First-principles data

Formula  Symmetry  Case  Theory  Remark  Result
reactant complex (RC) for the ligand-exchange reaction RhCl(PF₃)₂ + SiH(CH₃)₃ → RhH(PF₃)₂ + SiCl(CH₃)₃ in the gas phase  -  singlet spin state  PBE0-D3(BJ)//ωB97X-D3(BJ)  not checked against measurements  H$_{rel}$ (298 K, separated reactants as zero) -104.2 kJ/mol
reaction intermediate for the protolytic cleavage MoO(NH$_2$)$_3$Cl + NH$_3$ → MoO(NH$_2$)$_4$ + HCl (gas phase)  -  singlet, whose only reacting bonds are the old H-N and the new Mo-N, off the path  PBE0-D3(BJ)//ωB97X-D3(BJ)  not checked against measurements  H$_{rel}$ (298 K, separated reactants as zero) 16.9 kJ/mol
shorted MIM capacitor with a wurtzite Al$_{0.67}$Sc$_{0.33}$N(0001) dielectric and Mo(110) electrodes  -  8 cation planes thick, ordered alloy with zigzag chains of the rarer cation, bcc Mo strained to fit the film, abrupt single-domain model, with Al in place of all the outermost cations at its top interface, polarized toward the top interface  PBEsol on r2SCAN+rVV10 geometries  the same calculation in HSE06 missed its lab check  electron SBH at the interface on the tail side of the polarization vector 0.70 eV; electron Schottky barrier height with polarization pointing toward the interface 1.08 eV; hole injection barrier at the electrode from which the polarization points away 2.08 eV; hole barrier Φ$_h$ at the interface with positive bound polarization charge 1.70 eV
bilayer of GaSe-type GaInSe2 (Se-In-Ga-Se from the bottom) on GaSe-type GaInSe2 (Se-Ga-In-Se from the bottom) in AbbA CbbC stacking  -  atomic planes listed from the bottom, A/B/C for anions and a/b/c for cations  LDA  not checked against measurements  ΔE relative to AbbA BaaB stacking 2.65 meV per unit cell; vertical distance between the nearest atomic planes of adjacent layers 2.928 Å; rigid-layer shear mode frequency 13.6 1/cm; layer-breathing phonon frequency with the layers treated as rigid 23.2 1/cm
CH$_3$CH$_2$OH* → CH$_3$CHOH* + H* on EtCp-precovered Ir(111) (1.9 EtCp/nm²)  -  A = 1.61 nm²  r2SCAN+rVV10//rev-vdW-DF2  the same calculation in rev-vdW-DF2 missed its lab check on clean surfaces' barriers; any barrier to entering the layer is left out  transition-state level on the energy profile, with the gas-phase reactant as zero -0.12 eV
gas-phase dipolar dissociation e⁻ + Cr(CO)$_5$(PH$_3$) → Cr(CO)$_5$⁻ + PH$_3$⁺ + e⁻  -  -  B2GP-PLYP-D3(BJ)//ωB97X-D3(BJ)  not checked against measurements; spin-contaminated  thermochemical onset at 0 K 9.80 eV
H-terminated InN(0001) apart from the reaction site  -  reaction Cl* + H* → HCl(g) (recombinative desorption) at two neighbouring top atoms (In-Cl and In-H), θ(H) = 3/4, in-plane cell area 1.30 nm²  RPBE//r2SCAN+rVV10  not checked against measurements  net reaction energy to the desorbed, separated products 1.42 eV
tetragonal P4mm PbZr$_{0.5}$Ti$_{0.5}$O$_3$(001) ferroelectric capacitor with Ni(001) electrodes under short-circuit boundary conditions  -  17 metal-cation planes, (Zr,Ti)O$_2$-ended, ordered alloy, fcc Ni coherently strained to the film, abrupt and single-domain  RPBE on r2SCAN+rVV10 geometries  not checked against measurements; carriers spilled into the film in r2SCAN+rVV10, so barriers and fields reflect a pinned band edge, not the interface  out-of-plane electric field in the film (negative when opposite to the polarization) -4.4 MV/cm
HfO$_2$  Pca2$_1$  nitrogen at the oxygen position, charge +3, at a 3-fold site of O, C1 symmetry, local vibrational mode: the 2nd highest of 2, an asymmetric O-N-Hf stretch  r2SCAN  its lab check passed, but had no case like this; may lie within the host's longitudinal optical band  harmonic frequency 816 1/cm; harmonic LVM frequency (defect nitrogen as ¹⁵N instead of ¹⁴N) 800 1/cm; harmonic frequency ω with an O atom 1.46 Å away from the defect's N labeled as ¹⁸O instead of ¹⁶O 804 1/cm
amorphous In-Ga oxide (In:Ga = 1:1)  -  O atom (neighbours Ga at 1.84 Å (which has 3 O), Ga at 1.87 Å (5 O), In at 2.18 Å (5 O); 3.15 Å from the defect) at an O vacancy holding one H (charge 0; as H on metal; the missing O was bonded to 1 In and 2 Ga; nearest metals Ga at 1.8 Å, In at 2.1 Å, Ga at 2.8 Å, In at 3.5 Å and Ga at 3.7 Å)  HSE06 on r2SCAN geometries  not checked against measurements; a learned potential made the glass; it may ionize in a larger cell; this form is never the stable one in HSE06  Fermi contact coupling A$_{iso}$ of ¹⁷O -57.5 MHz; smallest-magnitude ¹⁷O A-tensor principal component -45.8 MHz; intermediate-magnitude principal value of the ¹⁷O hyperfine tensor -46.8 MHz; largest-magnitude ¹⁷O A-tensor principal component -79.7 MHz
solid Mo(C4H7)(C5H5)(CO)2 (C4H7 has SMILES C=C([CH2-])C)  -  hypothetical molecular crystal isostructural with its chromium counterpart, space group P21/c, 4 formula units per primitive cell  rev-vdW-DF2  this method missed its lab check on differences between like compounds; melting and decomposition are ignored; this method overstates metal-organics' vapor pressures, on average over tenfold; this functional's sublimation energies depend on the pseudopotentials  log₁₀(P$_{sat}$/Pa) at 25 °C -0.9; log₁₀(P$_{sat}$/Pa) at 50 °C 0.4; log₁₀(P$_{sat}$/Pa) at 100 °C 2.5; log₁₀(P$_{sat}$/Pa) at 150 °C 4.0; sublimation temperature T$_{sub}$ at a vapour pressure of 1 mmHg 364 K
TaC  Fm$\bar{3}$m  molybdenum atoms randomly occupying tantalum lattice sites, 24% of Ta sites, equivalent to 12.0 per 100 total lattice sites  r2SCAN on PBEsol geometries  -  electronic density of states at the Fermi energy, N(E$_F$) 0.29 states/(eV atom)
cubic BAs  F-43m  interstitial Ag  DD-RSH-CAM  a lower state may be missing; this method missed its lab check  maximum stable charge state 1 e; lowest value of q among the stable charge states 0.00 e
the reactant complex of the gas-phase insertion PtCl2(CO)2 + GeH2 → Pt(GeH2Cl)Cl(CO)2  -  singlet  r2SCAN-D4//ωB97X-D3(BJ)  not checked against measurements  H$_{rel}$ (298 K, separated reactants as zero) -76.5 kJ/mol
one Sc atom on suspended single-layer 1T-PtSe$_2$ with a closest-spaced pair of V_Se, one per face  -  -  RPBE on r2SCAN+rVV10 geometries  the same calculation in r2SCAN+rVV10 missed its lab check; a lower state that displaces an atom of the sheet isn't counted  depth of the deepest binding site below the free-atom energy (positive if bound) 5.67 eV; energy relative to an adatom on the pristine sheet at its deepest site -2.13 eV
a-InGaZnO$_4$ (6.9 OH/nm²)  -  band of the bend of OH bonded to Ga and In (one mode per cell) at the reacting site after the step O-H* + O-SiMe2(NMe2)* → (O)2SiMe2* + HNMe2 (earlier: SiMe2(NMe2)2 binds at O-H and loses NMe2 as HNMe2), simulation cell of 1.2 nm²  PBEsol  such values missed their lab check in r2SCAN+rVV10; one small patch, and a learned potential made the glass; the product may have lower forms  harmonic vibrational frequency 958 1/cm
pristine platinum (111) substrate  -  Cl atom (in AlCl2; bonded to Al, and to Pt of the surface) of the adsorbed product of the step AlCl3 → AlCl2* + Cl*, areal coverage of 0.94 per square nanometer  r2SCAN ΔSCF on r2SCAN+rVV10 geometries  not checked against measurements; the program warned about the relaxation's electronic state; the product may have lower forms  Cl 2p3/2 BE shift (after adding the work function of the surface without adsorbates, reference: Cl attached to Al in AlCl$_3$ vapor) -2.56 eV; Cl 2p3/2 BE shift, initial-state part (adsorbate-free surface WF added, reference: Cl bonded to Al in gas-phase AlCl$_3$) 0.57 eV; electronic relaxation part of the work-function-corrected chlorine 2p3/2 XPS shift vs. Cl attached to Al in AlCl$_3$ vapour (Φ of the adsorbate-free surface added) -3.13 eV
monoclinic Ga$_2$O$_3$  -  defect pair of calcium at the gallium position and iron at the gallium position, charge -1, spin 5/2, on the Ga site with 6 O at a mean 2.00 Å and the Ga site with 6 O at a mean 2.00 Å, about C1 symmetry, nucleus: Ga with 4 O at 1.80 to 1.86 Å, 3.33 Å from the atom with the most spin  r2SCAN on HSE06 geometries  the isotropic part lacks core polarization; in a test radical the isotropic part was over 25% off the all-electron value  ⁶⁹Ga isotropic hyperfine coupling 15.8 MHz; dipolar hyperfine coupling T(⁶⁹Ga) (A∥ = A$_{iso}$ + 2T) 1.26 MHz
extra Ag atom in phosphosilicate glass with one P to eight Si  -  charge state 0, averaged over cells  r2SCAN  not checked against measurements; the glass is a bond-switching model  activation barrier for moving 10 Å from the ground-state site 0.92 eV
adsorbed Mo(CO)₆ on Si-terminated Mo₅Si₃(110)  -  -  r2SCAN+rVV10//rev-vdW-DF2  the same calculation in rev-vdW-DF2 missed its lab check on binding energies  G$_{ads}$ (harmonic), 10 Pa, 200 °C 0.82 eV; G$_{ads}$ (harmonic), 10 Pa, 300 °C 1.07 eV; G$_{ads}$ (harmonic), 10 Pa, 400 °C 1.31 eV
rutile TiO$_2$  -  platinum at the titanium position, charge +2, spin 1, about C1 symmetry, nucleus: Ti with 6 O at 1.81 to 2.14 Å, 2.14 Å from the atom with the most spin, mean of 2 alike  HSE06  hardly checked against measurements for such a metal  ⁴⁷Ti principal hyperfine coupling constant (smallest in magnitude) 1.06 MHz; principal value of A(⁴⁷Ti) with the second-largest magnitude 1.32 MHz; largest-magnitude principal value of the ⁴⁷Ti hyperfine tensor 1.37 MHz; core-polarization contribution to the ⁴⁷Ti isotropic hyperfine coupling -0.35 MHz
H interstitial in 1:1:1 (In:Sn:Zn) amorphous In-Sn-Zn oxide  -  q = -1, d(H–Zn) = 1.62 Å, 1.83 Å, d$_{min}$(H···O) = 2.54 Å  r2SCAN  a learned potential made the glass; this method's wavenumbers just missed their lab check  highest-frequency H vibrational mode (harmonic) 1661 1/cm; QTAIM charge of H -0.44 e
bare Pd(111)  -  surface Pd atom (bonded to 9 Pd, and to Br of the adsorbate; level with the adsorbate-free surface's top heavy atom; one of 3 alike) beside reacted HBr (split into Br (on Pd) and H (on Pd)), coverage 0.95 per nm²  r2SCAN ΔSCF on r2SCAN+rVV10 geometries  other products may be lower  E$_B$(Pd 3d5/2) (E$_F$ = 0, calibrated to one experimental line) 335.08 eV; XPS chemical shift of Pd 3d5/2 from the substrate component -0.01 eV; initial-state term of ΔE$_B$(Pd 3d5/2) relative to the substrate line -0.15 eV; Pd 3d5/2 XPS shift due to final-state effects, measured from the substrate's own peak 0.14 eV
Ge(110) bearing one H per top Ge atom, following adsorption of 8.8 H per nm²  -  removal of one surface atom as GeH3(g), cell area 1.36 nm²  RPBE//r2SCAN+rVV10  not checked against measurements; a rebuilt layer, which a real surface needn't reach; an upper bound  ΔE$_{removal}$ at the most favorable site found, with any ligands drawn from the surface 2.00 eV
reaction Ni(CH2CHCH2)(Cp)* → Ni(Cp)* + CH2CHCH2* on Si-terminated NiSi2(111) precovered with 5.2 CH2CHCH2 per nm²  -  A = 1.15 nm²  optB88-vdW//rev-vdW-DF2  the same calculation in rev-vdW-DF2 missed its lab check on clean surfaces' barriers; the surface itself rearranges; the layer rearranges into a lower form than its reference; the barrier may be too high, as the path starts above the reactants' lowest state; counts from the reactant's rearranged layer; the top may be too high, as its layer is in a higher form than the reactant's; the search may have missed a lower arrangement of the layer; the path may rise further; a lower path may have been missed; only an estimate, as no saddle converged  forward barrier E$_a$,fwd, referenced to the adsorbed reactant 3.94 eV
reaction Ni(tmeda)Cl$_2$* + AlI$_2$* → Ni(tmeda)Cl* + AlClI$_2$* on Al-terminated NiAl(100)  -  tmeda: tetramethylethylenediamine  harmonic transition-state theory on rev-vdW-DF2  this method missed its lab check on barriers; an adsorbate has partly split; the barrier may be far too high, as the path may not begin at the reactant's lowest pose; only an estimate, as no saddle converged; further bonds break past the saddle  log10(k$_f$/s⁻¹) at 200 °C, per site at unit coverages 0.9; log10(k$_f$/s⁻¹) at 300 °C, per site at unit coverages 3.1; log10(k$_f$/s⁻¹) at 400 °C, per site at unit coverages 4.6
clean Cu$_2$O(111)  -  Si atom (in H8NSi3; bonded to 3 H and N, and to Cu of the surface) of reacted trisilylamine (split into H8NSi3 (on Cu and O) and H (on Cu)), areal coverage of 0.81 per square nanometer  r2SCAN ΔSCF on r2SCAN+rVV10 geometries  its lab check passed, but had no case like this; another termination may be more stable; the surface is metastable, as it has a lower form; other products may be lower  Si 2p3/2 BE (vs. E$_{vac}$ of the adsorbate-free surface, one-point calibration to experiment) 106.66 eV
tellurium-for-sulfur substitution paired with a neighbouring sulfur vacancy within the same sulfur sublayer of free-standing 1L 2H-WS$_2$  -  -  HSE06  -  lowest-energy charge state for a mid-gap Fermi level 0.00 e; highest stable charge state 0.00 e; smallest stable q (signed) -1 e
tetragonal SrTiO$_3$  -  molybdenum at the titanium position, charge 0, spin 1, about C4h symmetry, nucleus: Ti with 6 O at 1.88 to 1.99 Å, 3.9 Å from the atom with the most spin, mean of 2 alike  r2SCAN on HSE06 geometries  some of the distortion may be the host's own  net unpaired spin inside the atomic Voronoi polyhedron 0.087 electrons
HfZrO$_4$  Pc  defect pair of silicon at the hafnium position and a hafnium vacancy, polar orthorhombic phase, alternating Hf and Zr (001) layers, charge state -4, C1 symmetry  HSE06 at r2SCAN's lattice  -  defect bond length d_Si-O (shortest) 1.582 Å
the reaction Al(CH3)2Cl* → Al(CH3)Cl* + CH3* on Al-terminated RuAl(100) precovered with 2.5 Me-amd per nm²  -  1.61 nm² cell, Me-amd: N,N'-dimethylacetamidinate  harmonic transition-state theory on rev-vdW-DF2  this method missed its lab check on clean surfaces' barriers; the layer rearranges into a higher form than its reference, and a lower one may exist; any barrier to entering the layer is left out; may be too fast, as any rise to the separated fragments isn't counted  log10 of the reactive sticking coefficient at 300 °C, neglecting site blocking by the layer -2.2
polar orthorhombic HfO$_2$ (space group 29) with cation-site Gd at 6.25% and compensating O vacancies on 1.56% of the O sublattice  -  (111)-oriented film at +1% epitaxial strain, biaxial, one Hf$_{30}$Gd$_2$O$_{63}$ special quasirandom structure, uniform switching in which polar layers become spacers and vice versa  r2SCAN  not checked against measurements  E$_{reversed}$ − E$_{initial}$ (dopants fixed in place) 14.6 meV per formula unit; P$_s$ = ΔP/2 along the c axis 43.7 μC cm⁻²